At the DFT-r2SCAN level, F on O's site next to La on Zr's site in ZrSiO4 (space group I41/amd) (in its lowest form at each charge) (remark: not checked against measurements) shows a defect relaxation volume for q = 0 of 17.0 Å³, a biaxial strain coefficient of the formation energy, (001) plane, tensile strain positive, charge state q = 0 of -287 meV/%, a strain derivative of the defect formation energy for uniaxial stress along [100] (tensile strain positive), charge state 0, minimum over defect orientations of -149 meV/% and a strain sensitivity of the defect formation energy under [100] uniaxial tensile stress, signed maximum over orientations (q = 0) of -125 meV/%.

According to DFT-HSE06, Er$_\text{Ta}$ in Aurivillius-phase SrBi$_{2}$Ta$_{2}$O$_{9}$ (space group Cmc2$_{1}$, orthorhombic) (remark: the host's gap is unsure; 4f levels left out) has a transition level ε(0/-2) measured from the VBM of 1.14 eV and a transition level ε(0/-2) measured down from the CBM of 2.62 eV.

According to DFT-r2SCAN, a Ga atom (bonded to 4 O; 3.99 Å from the defect) at an O vacancy holding one H (charge -1; as H on metal; the missing O was bonded to 1 Ga and 3 Zn; nearest metals Ga at 1.7 Å, Zn at 1.8 Å, Zn at 2.3 Å, Zn at 2.6 Å and Zn at 3.1 Å) in non-crystalline Ga-Zn oxide of metal composition Ga:Zn = 1:5 (remark: such values missed their lab check; a learned potential made the glass; it may ionize in a larger cell; metals trap two of the electrons, and in HSE06 such forms are almost never as stable as charge +1) has a ⁷¹Ga quadrupolar coupling constant C_Q of -13.4 MHz and an EFG asymmetry parameter η of 0.45.

At the DFT-HSE06 level, an N vacancy with added H near the interface of Si3N4 on the polar faces of Al0.25Ga0.75N (1.4 Å into the amorphous Si3N4 from interface 2, the N face, (000-1), of Al0.25Ga0.75N against Si3N4) (remark: one site in one model; shallow levels aren't counted; the passivant doesn't stay bonded at the defect; its depth differs with its charge) shows an energetically favoured charge state with E$_{F}$ at the top of the Al$_{0.25}$Ga$_{0.75}$N valence band of 2 e and a stable charge q at the Al$_{0.25}$Ga$_{0.75}$N conduction-band edge Fermi level position of 0.00 e.

According to r2SCAN+rVV10, the band of the skeletal bend at CH bonded to two C and Pt (mixed with the skeletal bend at C bonded to three C; the lower in wavenumber of 2 such; 2 modes per cell) at the reacting site after the step Pt(MeCp)Me3 → Pt(MeCp)Me2* + Me* on clean (111) surface of iridium (A$_{cell}$ = 1.0 nm²) (remark: such values missed their lab check in r2SCAN+rVV10; other bonds also changed, which the equation doesn't show; the product may have lower forms) has an intensity-weighted average harmonic wavenumber of 311 1/cm and a harmonic vibrational frequency upon H-to-D isotopic substitution of 285 1/cm.

At the r2SCAN on r2SCAN+rVV10 geometries level, a surface O atom (bonded to Si, and to Si of the adsorbate; 0.1 Å below the adsorbate-free surface's top heavy atom; one of 2 alike) beside the adsorbed product of the step O-H* + O-SiCl3* → (O)2SiCl2* + HCl (earlier: SiCl4 binds at O-H and loses Cl as HCl) on α-cristobalite SiO2(101) with 4.9 single silanols per nm² (coverage 0.61 per nm²) (remark: the product may have lower forms) shows a net Bader charge of the oxygen atom in the ground state of -1.61 e and an atoms-in-molecules (AIM) charge on O with the core vacancy present and its charge counted of -0.90 e.

At the BEEF-vdW on rev-vdW-DF2 geometries level, an ordered monolayer of the amine C8H19N (R-NH2 → RNH2*, R = octyl) on bare AlN(10-10) surface (remark: this kind of calculation missed its lab check; at one density or more, protons moved, so the layer isn't quite the equation's product) shows an energetically most favorable coverage on a per-molecule basis (out of 2.59, 3.24 and 4.32) of 2.59 molecules/nm².

According to HSE06 on r2SCAN+rVV10 geometries, tetragonal (P42/nmc) ZrO2 with Nd on 6.25% of the cation sites and compensating vacancies on 1.56% of the O sites (clamped to the polar phase's (111) plane at 0% biaxial strain, in its own lowest orientation, one quasi-random Zr30Nd2O63 cell) (remark: not checked against measurements; the tetragonal cell is distorted, and is tetragonal only on average; 4f levels left out) has an E$_{HOMO}$ − E$_{HOMO}$(polar Pca2_1 film), anion-aligned of -0.01 eV and a CBM position referenced to the CBM of the polar Pca21 film, using anion alignment of 0.71 eV.

According to DFT-r2SCAN, an O atom (bonded to 4 Zn; 3.01 Å from the defect) at an O vacancy holding one H (charge -1; as H on metal; the missing O was bonded to 2 In and 2 Zn; nearest metals Zn at 1.9 Å, In at 1.9 Å, Zn at 2.4 Å, In at 2.6 Å and Zn at 3.0 Å) in non-crystalline In-Zn oxide of metal composition In:Zn = 1:2 (remark: not checked against measurements; a learned potential made the glass; it may ionize in a larger cell; metals trap two of the electrons, and in HSE06 such forms are almost never as stable as charge +1; without the cell's charged background, about 0.2 eV higher per unit of positive charge; with the core hole its sign may differ) has an initial-state O 1s core-level shift (CLS) from the mean O binding energy in the defect-free film of 0.22 eV and an initial-state O 1s core-level binding energy shift relative to the same atom in the defect-free structure of -0.04 eV.

At the r2SCAN+rVV10 with HSE06 band edges level, Si$_\text{Se}$ in MgZnSe$_{2}$ (space group P-4m2, tetragonal) (chemically ordered alloy, elemental reservoirs (Δμ$_{i}$ = 0 for all species)) (remark: not checked against measurements) shows a defect formation enthalpy with the Fermi energy at midgap of 4.69 eV and a thermodynamically stable charge state at E$_{F}$ = E$_{VBM}$ + E$_{g}$/2 of 0.00 e.

At the DFT-PBEsol level, wz-Zn$_{0.67}$Mg$_{0.33}$O with Sc and compensating vacancies on 8.33% and 4.17% of the cation lattice sites, respectively (cell and ions relaxed to zero stress, one Zn$_{26}$Mg$_{16}$Sc$_{4}$O$_{48}$ SQS cell, single ferroelectric domain) (remark: the same calculation in r2SCAN+rVV10 missed its lab check; uncertain, as one strain is very soft) shows a d$_{31}$ of -17.0 pm/V and a d$_{15}$ of -8.2 pm/V.

At the DD-RSH-CAM level, Ag$_\text{Sb}$ in stibnite Sb$_{2}$S$_{3}$ (space group Pnma, orthorhombic) (4c Wyckoff site, 6 S neighbors, mean distance 2.84 Å) (remark: a lower state may be missing; a charge may not be stable; a further charge may be stable) shows a most positive stable charge of 2 e and a lowest thermodynamically stable charge state of -4 e.

At the LAK on r2SCAN geometries level, an O atom (bonded to 1 Ga and 3 Zn at 1.85 to 2.23 Å) in amorphous Ga-Zn oxide (Ga:Zn = 1:2) (defect-free, quenched sample 4) (remark: such values missed their lab check; a learned potential made the glass) shows a ¹⁷O C_Q of -1.75 MHz.

At the DFT (LDA) level, Mg/Ta co-substituted HfO$_{2}$ (monoclinic, P21/c) with cation fractions of 3.12% and 6.25%, respectively (zero stress, one Hf$_{29}$Ta$_{2}$MgO$_{64}$ special quasirandom structure (SQS)) (remark: not checked against measurements) shows an energy referenced to the polar Pca21 structure of -48.4 meV per formula unit.

According to TASK on r2SCAN geometries, 1.4×10²¹ cm⁻³ Cd-doped InAlP$_{2}$ (P-4m2 host, Al-site dopant fraction 12.5%) (atomically ordered alloy, neutral dopants on a regular lattice, r2SCAN cell of the dopant-free crystal, SOC off) (remark: not checked against measurements; the band is ill-defined at some k-points) has an unfolded spectral weight at the Fermi level of 66 %, a Cd contribution to the band at the Fermi level of 6.0 % and a projected weight of the undoped band on the atom to be replaced, at the Fermi surface of 0.7 %.

According to ωB97M-V//ωB97X-D3(BJ), the gas-phase dissociation SbMe2(NiPr2)⁺ → SbMe2 + NiPr2⁺ (rearranged) (remark: not checked against measurements; the ion is at best metastable) has a 0 K dissociation energy of -0.22 eV.